Calculated properties

According to DFT-PBE, a neutral Pb vacancy (site 2 of 2) in Pb2HfZrO6 in R3m (30-atom cell) has a mean outward relaxation of the nearest neighbours around the defect of 0.160 Å and a maximum host-atom displacement Δr_max of 0.161 Å.

According to DFT-PBE, neutral Se_Pb in rock-salt PbSe in Fm-3m (32-atom cell) has a mean outward relaxation of the nearest neighbours around the defect of -0.051 Å and a maximum host-atom displacement Δr_max of 0.051 Å.

According to DFT-PBE, neutral Si_Ni in tetragonal Ni2ScSi2 in I4/mmm (25-atom cell) has a mean outward relaxation of the nearest neighbours around the defect of 0.122 Å and a maximum host-atom displacement Δr_max of 0.122 Å.

At the DFT-PBEsol level, a neutral Te-on-Zn antisite (site 6 of 6) in Zn2STe in P3m1 (36-atom cell) shows a mean outward relaxation of the nearest neighbours around the defect of 0.279 Å and a maximum host-atom displacement Δr_max of 0.352 Å.